With rev-vdW-DF2, we obtain for the band of the bend of SH bonded to Hf (mixed with the torsion of OH bonded to Si; one mode per cell) at the reacting site after the step O-HfBr3* + H2S → O-HfBr2(SH)* + HBr (earlier: HfBr4 binds at O-H and loses Br as HBr) on low-cristobalite SiO₂(101) (single-silanol coverage: 4.9 nm⁻²) (1.6 nm² cell) (remark: such values missed their lab check in r2SCAN+rVV10; the product may have lower forms) a harmonic wavenumber of 598 cm-1.